We ran r2SCAN meta-GGA on Ac$_2$FeAlO$_6$ (actinium iron aluminum oxide) (Fm$\bar{3}$m) and found that its largest site-resolved magnetic moment is 3.91 μB, its μ$_{0M}$ is 0.00 T and its energy change from FM to the most stable non-FM ordering is -21 meV per magnetic atom.
When Nb$_3$O$_4$N$_2$ (P4$_2$/n) is calculated with r2SCAN meta-GGA, the largest site-resolved magnetic moment is 0.20 μB, the μ$_{0M}$ is 0.00 T and the energy change from FM to the most stable non-FM ordering is -2 meV per magnetic atom.
We ran r2SCAN+U on GdAlTiO$_5$ (gadolinium aluminum titanium oxide) (P$\bar{1}$) (remark: the magnetic order is undecided) and found that its largest site-resolved magnetic moment is 6.86 μB, its μ$_{0M}$ is 0.00 T and its energy change from FM to the most stable non-FM ordering is 0.0 meV per magnetic atom.
When FeMoN2 (P63/mmc) is calculated with r2SCAN meta-GGA, the largest site-resolved magnetic moment is 3.35 μB, the μ$_{0M}$ is 0.00 T, the modulus of the electron spin polarization P(E$_F$) is 0.00 % and the energy change from FM to the most stable non-FM ordering is -28 meV per magnetic atom.
We ran r2SCAN+U on Ti$_2$VO$_6$ (titanium vanadium oxide) (P4$_2$/mnm) and found that its largest site-resolved magnetic moment is 0.81 μB, its μ$_{0M}$ is 0.00 T and its energy change from FM to the most stable non-FM ordering is -2 meV per magnetic atom.
When Ni$_{15}$Zn$_{12}$Al$_2$As$_2$ (nickel zinc aluminum arsenide) (R$\bar{3}$m) is calculated with r2SCAN meta-GGA (remark: the magnetic order is undecided), the largest site-resolved magnetic moment is 0.21 μB, the μ$_{0M}$ is 0.05 T and the modulus of the electron spin polarization P(E$_F$) is 8 %.
When Cs2PaO3 (Cmcm) is calculated with r2SCAN+rVV10, the largest site-resolved magnetic moment is 0.37 μB, the μ$_{0M}$ is 0.00 T and the energy change from FM to the most stable non-FM ordering is -12 meV per magnetic atom.
When Ba$_3$FeMo$_2$O$_{12}$ (barium iron molybdenum oxide) (C2/c) is calculated with r2SCAN meta-GGA, the largest site-resolved magnetic moment is 1.28 μB, the μ$_{0M}$ is 0.00 T and the energy change from FM to the most stable non-FM ordering is -2 meV per magnetic atom.